According to r2SCAN meta-GGA, the La₂NTl(111) surface (No. 63) has a surface energy of 0.8 J/m².